Calculated properties

- Al at the Σ13 (431) symmetric tilt grain boundary about [-111] in fcc Cu, substitutional at the most open Cu site, one solute per 0.98 nm²: r2SCAN (remark: this method missed its lab check) E<sub>seg</sub> vs. substitutional solute in bulk Cu (E<sub>seg</sub> < 0: segregation favored) -0.17 eV
- one zinc atom incorporated in MnP-type RhSi at the rhodium lattice site 0.5 Å below the (011) surface terminated by silicon, crystal axes b, a, c in order of increasing length: r2SCAN+rVV10 on rescaled rev-vdW-DF2 geometries (remark: the same calculation in rev-vdW-DF2 missed its lab check on pure metals) Zn_Rh defect formation energy with chemical potentials from solid Zn and solid Rh 1.64 eV, energy of segregation from the corresponding site 3.3 Å deep to this site (negative if favorable) -0.29 eV
- gas-phase ion-pair formation e⁻ + SnH3Et → SnH3⁻ + C2H5⁺ + e⁻: B2GP-PLYP-D3(BJ)//ωB97X-D3(BJ) (remark: not checked against measurements) thermodynamic energy threshold E<sub>thr</sub> at 0 K 8.99 eV
- dehydrated a-SiO<sub>2</sub> surface carrying free OH groups (1.4 per nm²) alongside strained, exposed Si atoms, surface Si atom (bonded to 4 O, and to O of the adsorbate; 1.5 Å below the adsorbate-free surface's top heavy atom) beside intact adsorbed iPrOH, θ = 0.69 nm⁻²: r2SCAN+rVV10 (remark: one small patch, and a learned potential made the glass; the surface is metastable, as it has a lower form; at best metastable, as a reacted form is lower) shortest Si–O bond length 1.68 Å, max. Si-O bond distance 1.74 Å, surface–adsorbate Si–O bond length 1.82 Å
- fluorinated monoclinic ZrO2(-111), with 18.0 F per nm², reaction Zr* + F* + HCl(g) → ZrCl* + HF(g) at a top Zr atom (originally bonded to already come out onto the surface, 6.4 Å from its site, and has 6 F), in a rebuilt form of the surface, 1.33 nm² cell: rev-vdW-DF2//r2SCAN+rVV10 (remark: not checked against measurements; the surface has many rebuilt forms, and lower ones may exist; the surface is metastable, as it has a lower form) ligand uptake energy (negative = exothermic) 0.26 eV
- gas-phase dissociative electron attachment e⁻ + AlH2(iPr) → AlH2 + iPr⁻: r2SCAN-D4//ωB97X-D3(BJ) (remark: not checked against measurements) thermodynamic energy threshold E<sub>thr</sub> at 0 K 3.10 eV
- bare Ru(0001), C atom (in C2H3O; bonded to O and C, and to Ru of the surface) of reacted MeCHO (split into C2H3O (on Ru) and H (on Ru)), coverage 0.99 per nm²: r2SCAN+rVV10 (remark: other products may be lower) C-O bond distance 1.26 Å, bond length d(C-C) 1.50 Å, C–Ru bond length to the surface 2.02 Å, height above the topmost non-hydrogen atom of the adsorbate-free surface 1.9 Å
- GaF<sub>3</sub>(01-12) plus one GaF<sub>3</sub> unit, reaction Ga* + F* + Sn(acac)2(g) → Ga(acac)* + SnF(acac)(g) at the added Ga atom (originally bonded to 6 F), 2.01 nm² surface cell: r2SCAN+rVV10 (remark: not checked against measurements) ligand uptake energy (negative = exothermic) -1.13 eV